Q: What does r²SCAN on r²SCAN+rVV10 geometries give for a surface Ru atom (bonded to 2 H and 9 Ru; level with the adsorbate-free surface's top heavy atom; one of 3 alike) beside reacted Hf(NEtMe)4 (turned into C12H33HfN4 (with H from the slab, with no bond to the surface)) on 1 ML H(fcc)/Ru(0001) (coverage 0.63 per nm²) (remark: other products may be lower)?
A: The Ru Bader charge (ground state) is 0.10 e and the net Bader charge of the core-ionized ruthenium atom, core-hole charge included is -0.21 e.

Task: estimate the r²SCAN on r²SCAN+rVV10 geometries result for a Ru atom (in HORu; bonded to O, and to 2 O of the surface) of the adsorbed product of the step O-Ru(EtCp)* + H2O + H2O → O-Ru(OH)* + EtCpH + H2O (earlier: Ru(EtCp)(dmpd) binds at O-H and loses dmpd as Hdmpd; dmpd = 2,4-dimethylpentadienyl) on hydroxylated α-cristobalite SiO₂(101) (single silanols, 4.9 OH/nm²) (coverage 0.61 per nm²) (remark: the product may have lower forms).
Answer: Ru Bader charge (ground state) 1.15 e and Ru atomic spin moment (ground state) 3.28 μ_B

Task: estimate the r2SCAN meta-GGA result for Ru replacing Pt at the coherent twin interface with (111) twin plane in Pt (Fm-3m).
Answer: ruthenium Bader net charge at the nearest site to the fault plane 0.59 e, d_NN(Ru), site closest to fault plane 2.764 Å, net atomic charge of Ru from Bader analysis, far from the fault 0.60 e, shortest bond length of Ru in the bulk-like region away from the fault 2.754 Å and ΔV_rel at a site remote from the fault plane -1.0 Å3

Q: What does r2SCAN meta-GGA give for Nb-site Ru at the energy barrier top for 1/2[1-11] shear on (110) in Nb (Im-3m)?
A: The ruthenium Bader net charge at the nearest site to the fault plane is -1.48 e, the d_NN(Ru), site closest to fault plane is 2.663 Å, the net atomic charge of Ru from Bader analysis, far from the fault is -1.48 e, the shortest bond length of Ru in the bulk-like region away from the fault is 2.797 Å and the ΔV_rel at a site remote from the fault plane is -5.7 Å3.

Q: What does r2SCAN meta-GGA give for an Ru atom inserted into amorphous GeO₂ (charge +1, mean over cells) (remark: a learned potential made the glass; an electronic state is unsure)?
A: The Bader charge of Ru at the highest-energy point of the migration path is 1.05 e, the M_tot at the migration TS is 2 μ_B, the nearest-neighbor distance of Ru at the transition state of migration is 1.88 Å and the strain energy of the amorphous host at the migration saddle point is 6.38 eV.

Q: What does r2SCAN meta-GGA give for Ru on Rh's site in RhAl (Pm-3m)?
A: The QTAIM atomic charge q(Ru) is -2.42 e, the μ(Ru) is 0 μ_B, the relaxation volume ΔV_rel is -0.5 Å3, the nearest Ru–Al separation is 2.56 Å and the nearest Ru–Rh separation is 2.99 Å.